First-principles data

DFT (r2SCAN) predicts that Au4 P4 Pb1 Sn1 [Amm2, #38] (under biaxial strain of -0.75% in the (001) plane) has a strain-induced change in total energy of 1.350 meV/atom and an average in-plane normal stress (+ tensile, − compressive) of -1.437 GPa.
DFT (PBEsol) predicts that Ga1 In5 N6 [P3m1, #156] (under biaxial strain of +1.5% in the (0001) plane) has a strain-induced change in total energy of 5.049 meV/atom and an average in-plane normal stress (+ tensile, − compressive) of 3.700 GPa.
rigid-ion Morse (force field) gives cubic BaTiO3 (under biaxial strain of -2% in the (001) plane) a strain-induced change in total energy of 7.132 meV/atom and an average in-plane normal stress (+ tensile, − compressive) of -4.595 GPa.
PBE+D3(BJ) predicts that BiSbSe3 [R3m] (+1% biaxial strain in the (0001) plane, other dimensions held) has a strain-induced change in total energy of 1.898 meV/atom and an average in-plane normal stress (+ tensile, − compressive) of 1.093 GPa.